DFT results

Li/Ge(110) Schottky contact by r²SCAN with HSE06 band edges -> n-SBH 0.264 eV, p-SBH 0.389 eV
amorphous Zr0.6Y0.4O1.8 on GaN by r²SCAN with hybrid band edges (remark: a learned potential made the glass; this method failed a lab check: barrier for electrons) -> electron barrier height 1.39 eV